Calculated properties

[ωB97M-V/SMD//B3LYP-D4 with no outer waters] [RhCl2(H2O)4]⁺(aq), octahedral, singlet: intrinsic atomic orbital partial charge on rhodium = 1.21 e, average net charge per Cl ligand from IAO population analysis = -0.52 e, IAO charge per coordinated H2O (avg.) = 0.21 e, partial charge on the most positive H atom from intrinsic atomic orbital analysis = 0.450 e
[ωB97M-V/SMD//B3LYP-D4 with no outer waters] [Rh(OH)3(H2O)3](aq), octahedral, singlet: intrinsic atomic orbital partial charge on rhodium = 1.33 e, mean IAO partial charge on the OH ligands = -0.59 e, IAO charge per coordinated H2O (avg.) = 0.15 e, partial charge on the most positive H atom from intrinsic atomic orbital analysis = 0.436 e